Calculated properties

1. Al8N7P (#8), point defect As_N (site 1 of 7), 1 out of 14: hybrid DFT (HSE06) computed largest energy gap near the Fermi level 1.249 eV, computed energy gap between occupied and unoccupied states 1.249 eV
2. W3Cr2N5 (P-6m2), V substituting for W (site 2 of 2), 1 in 12: PBEsol+DMFT largest long-lived d-shell local moment in the paramagnetic state 0.781 μB, max. instantaneous d moment 2.125 μB
3. Cd2STe (R3m), (11-20) surface, 6.5 Å film: WC IP 5.5 eV
4. TaRh5Ga4 (#123), point defect Ta_Ga[0] (site 1 of 2), 40-atom simulation cell: DFT (PBEsol) average DOS within approximately ±0.4 eV of the Fermi level 0.412 states/eV per atom
5. TiB (Pnma), F substituting for B, 1 in 16: PBEsol+DMFT largest long-lived d-shell local moment in the paramagnetic state 0.136 μB, max. instantaneous d moment 1.586 μB
6. MgCoO3 (#148), point defect F_O, 1 out of 24: r2SCAN+rVV10 total spin magnetic moment of the cell 7 μB, maximum spin magnetic moment on a single atom 0.799 μB
7. BaAuGe, (11-20) surface slab, about 9 Å thick, orientation given in the ordered crystal's axes, with lanthanum in place of the outermost barium: hybrid DFT (HSE06) E_vac − EF 3.7 eV
8. Cs2PdH2 (#58), (001) surface plane, 10.8 Å thick film: r2SCAN+SOC IP 2.8 eV
9. Sr4PbSe5 (#87), point defect Pb_Sr[0], 30-atom simulation cell: r2SCAN+SOC computed largest energy gap near the Fermi level 1.942 eV, computed energy gap between occupied and unoccupied states 1.942 eV
10. Pb4SnS5 (I4/m), (100) surface, 13.9 Å film: DFT (PBEsol) electron affinity χ 4.1 eV
11. Ca3Ir2Si4 (C2/m), neutral Ir-on-Ca antisite (15-fold site), 27-atom cell, from the pure elements: PET-MAD-S 1.6 (machine-learned potential) E_form 2.3 eV
12. RbCuO2 (#15), (100) surface plane, 15.9 Å thick film: hybrid DFT (HSE06) electron affinity χ 3.9 eV
13. Ti2NbCN2 (I4mm), (110) surface, 4.3 Å film: HSE12+SOC (remark: doubtful: it includes the strain energy of another functional's geometry) surface energy per unit area 1.6 J/m2
14. SrLaAuSTe2 (#63): hybrid DFT (HSE06) E_form -1.5 eV per atom
15. AgAl3As2Te2 (#115): hybrid DFT (HSE06) computed E_gap 1.6 eV
16. FeTi2Si2 (#127), (100) surface plane, 6.0 Å thick film: DFT (PBEsol) (remark: doubtful: the cells may be in different spin or electronic states, so their differences needn't come from the stated change) average DOS within approximately ±0.2 eV of the Fermi level 0.932 states/eV per atom